Calculated properties

At the r2SCAN+rVV10 level, a Ti₄MgN₅(001) slab (Immm) (14.9 Å thick film) shows an E_vac − E_F of 3.26 eV.

According to TM, Nb₂Hf₂CN₃ (P2/m) has a density of states N(E) averaged over approximately E_F ± 0.4 eV of 0.371 states/eV per atom.

At the DFT (PBEsol) level, neutral antisite Pt on the Sc sublattice in ZnPt₂Sc (I4̄m2) (supercell size: 36 atoms, reference: pure elements) shows an E_form of 3.03 eV.

According to DFT (PBEsol), a Ti₃Nb₂C₅(100) slab (C2/m) (8.9 Å thick film) has an E_vac − E_F of 3.90 eV.

According to DFT (PBEsol), K₂SbBr₅ (C2) (remark: doubtful) has an electron band mass of 0.41 m_0.

At the DFT (PBEsol) level, NbK₂Cl₂Br₄ (C2/m) shows an average volume per atom of 29.1 Å^3/atom.

At the DFT (PBEsol) level, a ZnAgAsO₄(100) slab (I4̄) (5.0 Å thick film) shows a calculated E_g (direct) of 2.368 eV.

At the r2SCAN meta-GGA level, Zr substituting for Nb (6-fold site) in Nb3Si2 (P4/mbm) (1 in 18) shows a lattice constant a of 6.744 Å, a length of lattice vector c of 3.523 Å, a doped-site bond distance d_avg, averaged over the 6 nearest neighbours of 2.698 Å and a relative change in mean atomic volume of 0.872 %.

At the DFT (PBEsol) level, substitutional Zn on the Cu site in AlCuCo (F4̄3m) (1 out of 8) shows a substitution energy E_sub of 0.00 eV.

According to DFT (PBEsol), substitutional Al on the Si site (site 1 of 4) in Si₂CGe (Pmc2₁) (1 out of 16) has a substitution energy E_sub of -0.70 eV.

At the DFT (PBEsol) level, Ba8As4SeS (F-43m) shows an electron band mass of 0.39 m_0.

According to HSE06 hybrid DFT, MgHfN2 (P3m1) has an average volume per atom of 12.4 Å^3/atom.